Computed values

The reaction Ru(dmbd)(CO)2* + H2 → Ru(dmbd)(CO)(H2)* + CO on β-Si3N4(0001) with 6.0 OH and 6.0 NH per nm², carrying the product of Ru(dmbd)(CO)3 → Ru(dmbd)(CO)2* + CO (1.50 nm² cell) was studied in HSE06-D3(BJ)//r2SCAN+rVV10 (remark: not checked against measurements; the reference surface relaxed to a lower form; the slab has a lower form), where its transition-state energy referenced to the reactants at infinite separation equals 1.51 eV, its highest barrier measured from an on-path minimum equals 1.78 eV, its reaction energy to the adsorbed products, relative to the separated reactants equals 1.20 eV, its overall reaction energy, separated reactants to separated products equals 1.27 eV and its E<sub>des</sub> of the gaseous product equals 0.07 eV.